compound; space group; case; method; remark; result
HfTiN2; P-6m2; neutral Hf vacancy, 36-atom cell, from the pure elements; LDA; doubtful: it includes the strain energy of another functional's geometry; defect formation enthalpy ΔH_f 4.6 eV
tetragonal ZnCdMg2O4; P4/mmm; neutral Cd-on-Mg antisite, 32-atom cell; PBE+D3(BJ); -; theoretical HOMO-LUMO gap 0.084 eV
monoclinic ZrHfO4; C2/m; Sb substitutional on Zr, 25% Sb; PBEsol; -; "net spin magnetic moment per cell 1 μB; largest local magnetic moment (spin contribution) 0.478 μB"
monoclinic Cd3MgS2Se2; Cm; -; PBEsol; -; lowest zone-center optical phonon frequency (negative if imaginary) 37.61 cm⁻¹
tetragonal Al3CuLa; I4mm; (100)-oriented surface, 4.3 Å film; PBEsol; -; density of states within about 0.2 eV of the Fermi energy 0.706 states/eV per atom
triclinic H2CuSO5; P-1; sheet, 2 layers; PBE+D3(BJ); -; electron affinity (EA) 6.4 eV
γ-AlLiO2; -; (001)-oriented surface, 6.3 Å film; PBE+D3(BJ); doubtful: it includes the strain energy of another functional's geometry; specific surface energy 1.8 J/m^2
TaNb2CN2; Immm; -; PET-OMat-S (machine-learned potential); without LO-TO splitting; highest optical phonon frequency at Γ 718 cm⁻¹